Simulation summary

amorphous SiO2 surface model (OH coverage = 4.1 nm⁻²), band of the Si-O stretch of O bonded to Ru and Si (the higher in wavenumber of 2 such; one mode per cell) at the reacting site after the step O-H* + O-Ru(C5H5)* → (O)2Ru* + CpH (earlier: RuCp2 binds at O-H and loses Cp as CpH), 1.5 nm² supercell
functional: r2SCAN+rVV10
remark: such values missed their lab check in r2SCAN+rVV10; one small patch, and a learned potential made the glass; the product may have lower forms
harmonic frequency: 1036 cm-1
harmonic wavenumber ν̃ of the deuterated analogue (D instead of H): 1037 cm-1

hexagonal La2O3, N–Hf defect pair (N_O–Hf_La), charge 0, at a 4-fold site of O, C3v symmetry, local vibrational mode: the 2nd highest of 3, mainly a stretch of Hf-N
functional: r2SCAN meta-GGA
remark: its lab check passed, but had no case like this
harmonic vibrational frequency: 591 cm-1
harmonic frequency ω with nitrogen-15 substituted for the defect's nitrogen-14 atom: 588 cm-1

bare Cu(111), band of the skeletal bend at C bonded to Mo and O (mixed with the skeletal bend at Mo bonded to five C and four Cu; the 3rd highest in wavenumber of 3 such; 3 modes per cell) at the reacting site after the step Mo(CO)6 → Mo(CO)5* + CO*, 0.9 nm² cell
functional: r2SCAN+rVV10
remark: such values missed their lab check in r2SCAN+rVV10; the product may have lower forms
intensity-weighted ⟨ν̃_harm⟩: 356 cm-1

HfO2(-111) (monoclinic, hydroxylated, terminal OH 2.3/nm², bridging OH 2.3/nm²), band of the Si-O stretch of O bonded to Hf and Si (one mode per cell) at the reacting site after the step O-H* + Si(nPr)Cl3 → O-Si(nPr)Cl2* + HCl, 1.3 nm² supercell
functional: rev-vdW-DF2
remark: such values missed their lab check in r2SCAN+rVV10; the product may have lower forms
harmonic frequency: 856 cm-1

Si0.5Ge0.5(100) with every dimer's Si capped by OH and its Ge by H, the OH groups on alternate sides of the row, gain peak (mostly the antisymmetric deformation of CH3 bonded to Si) in the infrared difference spectrum (after less before, reacting groups only, field normal to the surface, 20 cm-1 line width) of the step O-H* + SiMe3(NMe2) → O-SiMe3* + HNMe2, 1.2 nm² supercell
functional: r2SCAN+rVV10
remark: one random arrangement of the alloy; the product may have lower forms
harmonic frequency: 1445 cm-1

clean Ge(001)-2×1, band of the umbrella of CH3 bonded to Si (one mode per cell) at the reacting site after the step SiH3CH3(g) → SiH2CH3* + H* (at the two atoms of one dimer (bare Ge and bare Ge)), 2.6 nm² cell
functional: DFT (PBEsol)
remark: the product may have lower forms
harmonic frequency: 1203 cm-1

β-Si3N4(0001) with 6.0 NH2/nm² and 6.0 NH/nm², band of the wag of NH2 bonded to Hf (mixed with the torsion of NH2 bonded to Hf; one mode per cell) at the reacting site after the step N-HfCl2(NH2)* + NH3 → N-HfCl(NH2)2* + HCl (earlier: HfCl4 binds at N-H and loses Cl as HCl, then NH3 replaces the grafted group's Cl with NH2, releasing HCl), 1.5 nm² supercell
functional: DFT (PBEsol)
remark: such values missed their lab check in r2SCAN+rVV10; the product may have lower forms; less sure, as it couples to atoms that were held
harmonic frequency: 467 cm-1

zinc-blende InP (F-43m), Si on In's site next to a vacancy of P, charge 0, Cs symmetry, local vibrational mode: the highest of 6
functional: PBEsol at r2SCAN's lattice
harmonic frequency calculated in the 64-atom host supercell with one k-point: 364 cm-1

(10-10) surface of GaN with one NH2 group bonded to each outermost gallium and one hydrogen atom to each outermost nitrogen, band of the rock of NH2 bonded to Ga (mixed with the wag of NH2 bonded to Ga and Hf; twist of NH2 bonded to Ga and Hf; the higher in wavenumber of 2 such; one mode per cell) at the reacting site after the step N-H* + HfCl4 → N-HfCl3* + HCl, 1.0 nm² supercell
functional: r2SCAN+rVV10
remark: the product may have lower forms
harmonic frequency: 930 cm-1

Ru(0001), with a quarter layer of O in hcp hollows (2×2), band of the antisymmetric C-H stretch of CH3 bonded to Al (2 modes per cell) at the reacting site after the step AlMe3 → AlMe2* + Me*, 1.0 nm² cell
functional: DFT (PBEsol)
remark: such values missed their lab check in r2SCAN+rVV10; the product may have lower forms
intensity-weighted ⟨ν̃_harm⟩: 3037 cm-1

CuAu-I ordered InGaAs2 (P-4m2), Si on Ga's site, In and Ga in alternate (001) planes (the real alloy is mostly random), charge +1, D2d symmetry, local vibrational mode: the 2nd highest of 2
functional: PBEsol at r2SCAN's lattice
harmonic frequency calculated in the 64-atom host supercell with one k-point: 338 cm-1

rhombohedral LaAlO3 (R-3c), Mg on Al's site next to N on O's site, charge +2, C1 symmetry, local vibrational mode: the 2nd highest of 2 found about its light atoms
functional: RPBE at r2SCAN's lattice
remark: its lab check passed, but had no case like this
harmonic vibrational frequency: 864 cm-1

amorphous InGaZnO4 surface model (OH coverage = 6.9 nm⁻²), band of the C-C stretch of CH3 bonded to C (mixed with the rock of CH3 bonded to C; skeletal bend at C bonded to three C and N; the highest in wavenumber of 4 such; 2 modes per cell) at the reacting site before the step O-SiH2(NHtBu)* + H2O → O-SiH2(OH)* + tBuNH2 (earlier: SiH2(NHtBu)2 binds at O-H and loses NHtBu as tBuNH2), 1.2 nm² supercell
functional: DFT (PBEsol)
remark: such values missed their lab check in r2SCAN+rVV10; one small patch, and a learned potential made the glass
intensity-weighted ⟨ν̃_harm⟩: 1226 cm-1

argutite (GeO2), N–Ga defect pair (N_O–Ga_Ge), charge +4, C1 symmetry, local vibrational mode: the highest of 2 found about its light atoms, mainly a stretch of O-N
functional: RPBE at r2SCAN's lattice
remark: its lab check passed, but had no case like this
harmonic vibrational frequency: 1232 cm-1

wurtzite ZnO, vacancy–N defect pair (V_Zn–N_O), charge +1, C1 symmetry, local vibrational mode: the 3rd highest of 3, in a phonon gap
functional: r2SCAN meta-GGA
remark: its lab check passed, but had no case like this; the defect's name may not fit its relaxed structure
harmonic vibrational frequency: 313 cm-1
harmonic frequency ω with nitrogen-15 substituted for the defect's nitrogen-14 atom: 305 cm-1
harmonic LVM frequency (one oxygen close to the defect as ¹⁸O instead of ¹⁶O): 311 cm-1

2H-WS2, vacancy–N defect pair (V_S–N_S), 2H polytype, at the measured lattice, charge +1, C3v symmetry, local vibrational mode: the 2nd highest of 2
functional: DFT (PBEsol)
harmonic vibrational frequency: 502 cm-1